Formula; System; Functional; Remark; Result
amorphous In-Zn-O with In:Zn = 1:2; "In atom (bonded to 6 O; 2.70 Å from the defect) at interstitial H (charge -1; as a hydroxyl; nearest metals Zn at 2.5 Å, Zn at 2.5 Å, In at 2.7 Å, In at 2.9 Å and Zn at 3.0 Å)"; r2SCAN; "not checked against measurements; a learned potential made the glass; it may ionize in a larger cell; metals trap two of the electrons, and in HSE06 such forms are almost never as stable as charge +1; includes a lasting rearrangement of the glass; without the cell's charged background, about 0.2 eV higher per unit of positive charge; with the core hole its sign may differ"; "initial-state In 1s core-level binding energy shift relative to the In average in the defect-free film 0.00 eV; initial-state indium 1s core-electron binding energy minus that of the same atom without the defect 0.30 eV"
InGaZnO4 in a low-density amorphous state at 5.53 g/cm³; "In atom (bonded to 6 O; 3.75 Å from the defect) at an O vacancy with one H 2.7 Å away (charge -1; as H on metal; the missing O was bonded to 2 In and 1 Zn; the metals nearest to the vacant site are Zn at 1.7 Å, In at 1.7 Å, In at 2.3 Å, Zn at 3.2 Å and In at 3.3 Å)"; r2SCAN; "not checked against measurements; a learned potential made the glass; metals trap two of the electrons, and in HSE06 such forms are almost never as stable as charge +1; without the cell's charged background, about 0.2 eV higher per unit of positive charge; with the core hole its sign may differ"; "initial-state In 1s core-level binding energy shift relative to the In average in the defect-free film 0.41 eV; initial-state indium 1s core-electron binding energy minus that of the same atom without the defect -0.03 eV"
amorphous In-Ga-Zn oxide (In:Ga:Zn = 2:1:3); "In atom (bonded to 5 O; to 6 O without the defect; 2.44 Å from the defect) at an O vacancy (charge +2; the missing O was bonded to 2 In and 2 Zn; nearest metals In at 2.4 Å, In at 2.4 Å, Zn at 2.6 Å, Zn at 3.4 Å and Zn at 3.5 Å)"; r2SCAN; "not checked against measurements; a learned potential made the glass; without the cell's charged background, about 0.2 eV higher per unit of positive charge; with the core hole its sign may differ"; "initial-state In 1s core-level binding energy shift relative to the In average in the defect-free film 0.19 eV; initial-state indium 1s core-electron binding energy minus that of the same atom without the defect 0.22 eV"
amorphous In-Ga-Zn oxide (In:Ga:Zn = 2:1:1); "In atom (bonded to 6 O; 3.12 Å from the defect) at an O vacancy (charge +2; the missing O was bonded to 2 In and 1 Ga; nearest metals In at 2.0 Å, In at 2.3 Å, Ga at 2.5 Å, In at 3.1 Å and In at 3.4 Å)"; r2SCAN; "not checked against measurements; a learned potential made the glass; includes a lasting rearrangement of the glass; without the cell's charged background, about 0.2 eV higher per unit of positive charge; with the core hole its sign may differ"; "initial-state In 1s core-level binding energy shift relative to the In average in the defect-free film 0.41 eV; initial-state indium 1s core-electron binding energy minus that of the same atom without the defect 0.05 eV"
amorphous In-Ga-Zn-O (In:Ga:Zn = 2:3:1); "In atom (bonded to 6 O; 3.91 Å from the defect) at interstitial H (charge -1; as H on metal; nearest metals In at 1.7 Å, In at 3.0 Å, Ga at 3.1 Å, Ga at 3.3 Å and Ga at 3.6 Å)"; r2SCAN; "not checked against measurements; a learned potential made the glass; usually not the lowest form at this charge; without the cell's charged background, about 0.2 eV higher per unit of positive charge; with the core hole its sign may differ"; "initial-state In 1s core-level binding energy shift relative to the In average in the defect-free film 0.13 eV; initial-state indium 1s core-electron binding energy minus that of the same atom without the defect 0.05 eV"
amorphous In-Ga oxide (In:Ga = 2:1); "In atom (bonded to 6 O; 3.77 Å from the defect) at an O vacancy (charge 0; the missing O was bonded to 2 In and 1 Ga; nearest metals Ga at 1.6 Å, In at 2.0 Å, In at 2.6 Å, In at 3.1 Å and In at 3.4 Å)"; r2SCAN; "not checked against measurements; a learned potential made the glass; with the core hole its sign may differ"; "initial-state In 1s core-level binding energy shift relative to the In average in the defect-free film -0.14 eV; initial-state indium 1s core-electron binding energy minus that of the same atom without the defect 0.02 eV"
amorphous In-Ga-Zn-O (In:Ga:Zn = 4:1:1); "In atom (with a share of the trapped electrons; neighbours O at 2.13, 2.18, 2.19, 2.28 and 2.36 Å; nearest metal In at 2.92 Å; 2.16 Å from the defect) at an O vacancy (charge 0; the missing O was bonded to 4 In; nearest metals In at 1.9 Å, In at 2.2 Å, In at 2.3 Å, In at 2.7 Å and In at 3.9 Å)"; r2SCAN; "not checked against measurements; a learned potential made the glass; with the core hole its sign may differ"; "initial-state In 1s core-level binding energy shift relative to the In average in the defect-free film 0.36 eV; initial-state indium 1s core-electron binding energy minus that of the same atom without the defect 0.28 eV"
amorphous In-Ga-O with In:Ga = 1:5; "In atom (neighbours O at 2.05, 2.11, 2.11, 2.11 and 2.25 Å; nearest metal Ga at 2.97 Å; 2.6 Å from the defect) at interstitial H (charge +1; as a hydroxyl; nearest metals Ga at 2.5 Å, In at 2.6 Å, Ga at 2.6 Å, In at 2.6 Å and Ga at 2.7 Å)"; r2SCAN; "not checked against measurements; a learned potential made the glass; without the cell's charged background, about 0.2 eV higher per unit of positive charge; with the core hole its sign may differ"; "initial-state In 1s core-level binding energy shift relative to the In average in the defect-free film -0.19 eV; initial-state indium 1s core-electron binding energy minus that of the same atom without the defect 0.40 eV"
amorphous In-Ga-Zn-O (In:Ga:Zn = 5:1:6); "In atom (bonded to 5 O; 3.94 Å from the defect) at an O vacancy holding two H (charge +2; as one H on metal and a hydroxyl; the missing O was bonded to 4 Zn; nearest metals Zn at 1.9 Å, Zn at 1.9 Å, Zn at 2.0 Å, Zn at 2.0 Å and Ga at 3.6 Å)"; r2SCAN; "not checked against measurements; a learned potential made the glass; without the cell's charged background, about 0.2 eV higher per unit of positive charge; with the core hole its sign may differ"; "initial-state In 1s core-level binding energy shift relative to the In average in the defect-free film 0.47 eV; initial-state indium 1s core-electron binding energy minus that of the same atom without the defect 0.04 eV"
amorphous In-Zn oxide (In:Zn = 5:1); "In atom (bonded to 5 O; 3.54 Å from the defect) at an O vacancy (charge 0; the missing O was bonded to 2 In and 1 Zn; nearest metals In at 1.2 Å, In at 2.1 Å, Zn at 2.2 Å, Zn at 3.1 Å and In at 3.4 Å)"; r2SCAN; "not checked against measurements; a learned potential made the glass; with the core hole its sign may differ"; "initial-state In 1s core-level binding energy shift relative to the In average in the defect-free film 0.19 eV; initial-state indium 1s core-electron binding energy minus that of the same atom without the defect 0.06 eV"
amorphous In-Ga-Zn-O (In:Ga:Zn = 10:1:1); "In atom (bonded to 5 O; to 6 O without the defect; 2.80 Å from the defect) at an O vacancy holding one H (charge -1; as H on metal; the missing O was bonded to 3 In and 1 Ga; nearest metals In at 1.8 Å, Ga at 1.9 Å, In at 2.4 Å, In at 2.8 Å and In at 3.4 Å)"; r2SCAN; "not checked against measurements; a learned potential made the glass; it may ionize in a larger cell; metals trap two of the electrons, and in HSE06 such forms are almost never as stable as charge +1; without the cell's charged background, about 0.2 eV higher per unit of positive charge; with the core hole its sign may differ"; "initial-state In 1s core-level binding energy shift relative to the In average in the defect-free film 0.19 eV; initial-state indium 1s core-electron binding energy minus that of the same atom without the defect 0.27 eV"
amorphous In2O3; "In atom (with a share of the trapped electrons; neighbours O at 2.13, 2.13, 2.21 and 2.27 Å; nearest metal In at 2.92 Å; 5.44 Å from the defect) at interstitial H (charge -1; as a hydroxyl; nearest metals In at 2.6 Å, In at 2.7 Å, In at 2.7 Å, In at 2.7 Å and In at 2.9 Å)"; r2SCAN; "not checked against measurements; a learned potential made the glass; it may ionize in a larger cell; metals trap two of the electrons, and in HSE06 such forms are almost never as stable as charge +1; without the cell's charged background, about 0.2 eV higher per unit of positive charge; with the core hole its sign may differ"; "initial-state In 1s core-level binding energy shift relative to the In average in the defect-free film 0.21 eV; initial-state indium 1s core-electron binding energy minus that of the same atom without the defect -0.39 eV"
amorphous In-Zn-O with In:Zn = 1:5; "In atom (bonded to 5 O; 3.79 Å from the defect) at interstitial H (charge -1; as a hydroxyl; nearest metals Zn at 2.4 Å, Zn at 2.6 Å, Zn at 2.7 Å, Zn at 2.9 Å and Zn at 3.0 Å)"; r2SCAN; "not checked against measurements; a learned potential made the glass; it may ionize in a larger cell; metals trap two of the electrons, and in HSE06 such forms are almost never as stable as charge +1; without the cell's charged background, about 0.2 eV higher per unit of positive charge; with the core hole its sign may differ"; "initial-state In 1s core-level binding energy shift relative to the In average in the defect-free film 0.07 eV; initial-state indium 1s core-electron binding energy minus that of the same atom without the defect 0.03 eV"
amorphous In-Ga-O with In:Ga = 3:1; "In atom (bonded to 6 O; 3.60 Å from the defect) at an O vacancy (charge +2; the missing O was bonded to 2 In and 2 Ga; nearest metals Ga at 2.2 Å, Ga at 2.3 Å, In at 2.3 Å, In at 2.4 Å and Ga at 3.6 Å)"; r2SCAN; "not checked against measurements; a learned potential made the glass; without the cell's charged background, about 0.2 eV higher per unit of positive charge; with the core hole its sign may differ"; "initial-state In 1s core-level binding energy shift relative to the In average in the defect-free film 0.44 eV; initial-state indium 1s core-electron binding energy minus that of the same atom without the defect 0.27 eV"
amorphous In-Ga-Zn-O (In:Ga:Zn = 3:1:2); "In atom (bonded to 5 O; 3.44 Å from the defect) at interstitial H (charge +1; as a hydroxyl; nearest metals In at 2.4 Å, In at 2.4 Å, Ga at 2.4 Å, Zn at 2.6 Å and Zn at 3.2 Å)"; r2SCAN; "not checked against measurements; a learned potential made the glass; without the cell's charged background, about 0.2 eV higher per unit of positive charge; with the core hole its sign may differ"; "initial-state In 1s core-level binding energy shift relative to the In average in the defect-free film 0.03 eV; initial-state indium 1s core-electron binding energy minus that of the same atom without the defect 0.04 eV"
amorphous In-Ga-Zn-O (In:Ga:Zn = 2:1:2); "In atom (bonded to 5 O; 3.91 Å from the defect) at an O vacancy holding two H (charge +2; as one H on metal and a hydroxyl; the missing O was bonded to 2 In and 1 Zn; nearest metals In at 1.8 Å, Zn at 2.5 Å, Zn at 2.7 Å, In at 2.8 Å and Zn at 3.2 Å)"; r2SCAN; "not checked against measurements; a learned potential made the glass; the structure isn't a minimum in HSE06; includes a lasting rearrangement of the glass; without the cell's charged background, about 0.2 eV higher per unit of positive charge; with the core hole its sign may differ"; "initial-state In 1s core-level binding energy shift relative to the In average in the defect-free film 0.38 eV; initial-state indium 1s core-electron binding energy minus that of the same atom without the defect 0.23 eV"
amorphous In-Ga oxide (In:Ga = 1:1); "In atom (bonded to 5 O; 3.78 Å from the defect) at an O vacancy (charge +2; the missing O was bonded to 2 In and 2 Ga; nearest metals Ga at 2.0 Å, Ga at 2.1 Å, In at 2.4 Å, In at 2.5 Å and Ga at 3.2 Å)"; r2SCAN; "not checked against measurements; a learned potential made the glass; without the cell's charged background, about 0.2 eV higher per unit of positive charge; with the core hole its sign may differ"; "initial-state In 1s core-level binding energy shift relative to the In average in the defect-free film -0.07 eV; initial-state indium 1s core-electron binding energy minus that of the same atom without the defect 0.07 eV"
amorphous In-Ga-Zn-O (In:Ga:Zn = 5:1:3); "In atom (neighbours O at 2.12, 2.12, 2.16, 2.19, 2.33 and 2.46 Å; nearest metal Zn at 3.23 Å; 3.67 Å from the defect) at interstitial H (charge +1; as a hydroxyl; nearest metals Ga at 2.3 Å, In at 2.5 Å, Ga at 2.8 Å, In at 2.9 Å and Zn at 3.0 Å)"; r2SCAN; "not checked against measurements; a learned potential made the glass; includes a lasting rearrangement of the glass; without the cell's charged background, about 0.2 eV higher per unit of positive charge; with the core hole its sign may differ"; "initial-state In 1s core-level binding energy shift relative to the In average in the defect-free film -0.18 eV; initial-state indium 1s core-electron binding energy minus that of the same atom without the defect -0.61 eV"
amorphous In-Zn-O with In:Zn = 2:1; "In atom (bonded to 6 O; 2.72 Å from the defect) at interstitial H (charge -1; as H on metal; nearest metals Zn at 1.7 Å, In at 1.9 Å, In at 2.7 Å, In at 3.1 Å and In at 3.2 Å)"; r2SCAN; "not checked against measurements; a learned potential made the glass; usually not the lowest form at this charge; without the cell's charged background, about 0.2 eV higher per unit of positive charge; with the core hole its sign may differ"; "initial-state In 1s core-level binding energy shift relative to the In average in the defect-free film 0.26 eV; initial-state indium 1s core-electron binding energy minus that of the same atom without the defect -0.05 eV"
amorphous In-Ga oxide (In:Ga = 1:2); "In atom (bonded to 4 O; to 5 O without the defect; 2.61 Å from the defect) at an O vacancy (charge +2; the missing O was bonded to 2 In and 1 Ga; nearest metals In at 1.6 Å, Ga at 2.6 Å, In at 2.6 Å, Ga at 3.1 Å and Ga at 3.6 Å)"; r2SCAN; "not checked against measurements; a learned potential made the glass; includes a lasting rearrangement of the glass; without the cell's charged background, about 0.2 eV higher per unit of positive charge; with the core hole its sign may differ"; "initial-state In 1s core-level binding energy shift relative to the In average in the defect-free film 0.24 eV; initial-state indium 1s core-electron binding energy minus that of the same atom without the defect 0.45 eV"
amorphous In-Zn-O with In:Zn = 1:1; "In atom (bonded to 5 O; to 6 O without the defect; 3.52 Å from the defect) at interstitial H (charge -1; as a hydroxyl; nearest metals Zn at 2.5 Å, In at 2.6 Å, In at 2.8 Å, Zn at 2.8 Å and In at 3.5 Å)"; r2SCAN; "not checked against measurements; a learned potential made the glass; it may ionize in a larger cell; metals trap two of the electrons, and in HSE06 such forms are almost never as stable as charge +1; includes a lasting rearrangement of the glass; without the cell's charged background, about 0.2 eV higher per unit of positive charge; with the core hole its sign may differ"; "initial-state In 1s core-level binding energy shift relative to the In average in the defect-free film 0.20 eV; initial-state indium 1s core-electron binding energy minus that of the same atom without the defect 0.07 eV"
amorphous In-Ga-Zn-O (In:Ga:Zn = 3:1:1); "In atom (with a share of the trapped electrons; neighbours O at 2.11, 2.27 and 2.28 Å; nearest metal In at 2.94 Å; 2.64 Å from the defect) at an O vacancy holding one H (charge -1; as H on metal; the missing O was bonded to 2 In and 2 Zn; nearest metals Zn at 1.7 Å, In at 2.2 Å, Zn at 2.3 Å, In at 2.6 Å and Zn at 3.7 Å)"; r2SCAN; "not checked against measurements; a learned potential made the glass; it may ionize in a larger cell; metals trap two of the electrons, and in HSE06 such forms are almost never as stable as charge +1; without the cell's charged background, about 0.2 eV higher per unit of positive charge; with the core hole its sign may differ"; "initial-state In 1s core-level binding energy shift relative to the In average in the defect-free film 0.51 eV; initial-state indium 1s core-electron binding energy minus that of the same atom without the defect 0.36 eV"
amorphous In-Ga-Zn-O (In:Ga:Zn = 1:3:2); "In atom (bonded to 6 O; 2.98 Å from the defect) at interstitial H (charge -1; as a hydroxyl; nearest metals Zn at 2.3 Å, Zn at 2.4 Å, Ga at 2.6 Å, In at 2.6 Å and In at 3.0 Å)"; r2SCAN; "not checked against measurements; a learned potential made the glass; metals trap two of the electrons, and in HSE06 such forms are almost never as stable as charge +1; without the cell's charged background, about 0.2 eV higher per unit of positive charge; with the core hole its sign may differ"; "initial-state In 1s core-level binding energy shift relative to the In average in the defect-free film -0.10 eV; initial-state indium 1s core-electron binding energy minus that of the same atom without the defect 0.03 eV"
amorphous In-Zn-O with In:Zn = 1:3; "In atom (bonded to 6 O; to 5 O without the defect; 3.48 Å from the defect) at an O vacancy (charge +2; the missing O was bonded to 3 In and 1 Zn; nearest metals In at 2.0 Å, Zn at 2.3 Å, In at 2.4 Å, In at 2.7 Å and In at 3.5 Å)"; r2SCAN; "not checked against measurements; a learned potential made the glass; includes a lasting rearrangement of the glass; without the cell's charged background, about 0.2 eV higher per unit of positive charge; with the core hole its sign may differ"; "initial-state In 1s core-level binding energy shift relative to the In average in the defect-free film -0.06 eV; initial-state indium 1s core-electron binding energy minus that of the same atom without the defect 0.05 eV"
amorphous In-Ga-Zn-O (In:Ga:Zn = 1:1:4); "In atom (bonded to 5 O and 1 H; to 5 O without the defect; 1.88 Å from the defect) at an O vacancy holding one H (charge -1; as H on metal; the missing O was bonded to 1 In and 2 Zn; nearest metals Zn at 1.6 Å, Zn at 1.8 Å, In at 1.8 Å, In at 2.8 Å and Zn at 2.8 Å)"; r2SCAN; "not checked against measurements; a learned potential made the glass; metals trap two of the electrons, and in HSE06 such forms are almost never as stable as charge +1; without the cell's charged background, about 0.2 eV higher per unit of positive charge; with the core hole its sign may differ"; "initial-state In 1s core-level binding energy shift relative to the In average in the defect-free film 0.10 eV; initial-state indium 1s core-electron binding energy minus that of the same atom without the defect -0.10 eV"
amorphous In-Ga-Zn-O (In:Ga:Zn = 3:2:1); "In atom (neighbours O at 2.11, 2.14, 2.18, 2.20, 2.29 and 2.36 Å; nearest metal Ga at 2.96 Å), defect-free, melt-quenched sample 5"; r2SCAN; "not checked against measurements; a learned potential made the glass"; initial-state In 1s core-level binding energy shift relative to the In average in the defect-free film 0.09 eV